Computed values

## (001) face of monoclinic HfO<sub>2</sub>, reconstructed while bare and then modified by replacing O with 2 F at 2.8 per nm², recoil ejection of HfF2 from the surface, kick along the outward normal to the group HfF2 as a whole with ligands that it shared with its neighbours, which has 4 Hf-O and 2 F-Hf bonds to the surface and whose Hf lies 1.21 Å below the highest atom, 1.06 nm² cell at 0 K
DFT-r2SCAN results
mean Bader charge of the O bonded to it (before the kick): -1.30 e